{"formula": "YMg2Rh2", "sg": "P4/mbm", "xc": "r2SCAN meta-GGA", "ħω_p (intraband, unscreened) [eV]": 3.83, "minimum unscreened ħω_p over polarizations [eV]": 3.27, "energy of the lowest plasmon mode [eV]": 8.21, "opaque-surface solar absorptance α_sol [%]": 44, "visible light transmission (VLT) through a 10 nm film [%]": 23, "spectral width of the hyperbolic regime [eV]": 0.00}
{"formula": "Ca2Zn4AlSi3", "sg": "P-4m2", "xc": "r2SCAN meta-GGA", "EFG tensor eigenvalue Vzz for Ca [×10²¹ V/m²]": 1.26, "asymmetry parameter η of the Ca EFG tensor": 0.53, "size of the Ca NMR quadrupolar coupling CQ [MHz]": 1.24, "highest NQR transition frequency for Ca [MHz]": 0.258, "EFG tensor eigenvalue Vzz for Al [×10²¹ V/m²]": -3.12, "asymmetry parameter η of the Al EFG tensor": 0.00}
{"formula": "LaGdN2", "sg": "R-3m", "xc": "r2SCAN meta-GGA", "mean Gd spin magnetic moment including the spin polarization it induces [Bohr magnetons]": 7}
{"formula": "Mn7Sb10O18Br8", "sg": "P-1", "xc": "HSE06 hybrid DFT", "maximum magnitude of the atomic-sphere moment μ(Mn) [Bohr magnetons]": 4.22}
{"formula": "Li2CrS3", "sg": "C2/c", "xc": "HSE06 hybrid DFT", "computed Eg (one spin channel) [eV]": 3.43}
{"formula": "TlPdBr3", "sg": "C2/c", "xc": "r2SCAN+rVV10 shifted to the HSE06 gap", "refractive index at 589 nm at 44° to the c axis": 2.40, "refractive index n along [010] at λ = 589 nm": 2.51, "refractive index at 589 nm in a direction 44° from the a axis": 2.81}
{"formula": "Y3Ag2In4", "sg": "C2/m", "xc": "r2SCAN meta-GGA", "bulk modulus [GPa]": 69}
{"formula": "Mn3AsN", "sg": "I4/mcm", "xc": "r2SCAN meta-GGA", "volume per atom [Å^3/atom]": 13.7}
{"formula": "CuCrTiS4", "sg": "Ima2", "xc": "r2SCAN meta-GGA", "mean atoms-in-molecules (AIM) basin volume for Cu [Å3]": 13.4, "mean atoms-in-molecules (AIM) basin volume for Cr [Å3]": 9.7, "mean atoms-in-molecules (AIM) basin volume for Ti [Å3]": 8.9, "mean atoms-in-molecules (AIM) basin volume for S [Å3]": 22.6}
{"formula": "Rb4Y3PuO8", "sg": "R-3m", "xc": "r2SCAN+U", "m(Pu) [Bohr magnetons]": 4.39}
{"formula": "Ca3Pd12Bi", "sg": "P4/mmm", "xc": "r2SCAN meta-GGA", "mean atoms-in-molecules (AIM) basin volume for Ca [Å3]": 11.4, "mean atoms-in-molecules (AIM) basin volume for Pd [Å3]": 18.5, "mean atoms-in-molecules (AIM) basin volume for Bi [Å3]": 18.2}
{"formula": "NaBa6", "sg": "P-1", "xc": "r2SCAN meta-GGA", "saturation magnetisation μ_0M_s [T]": 0.019, "P(EF) [%]": 19}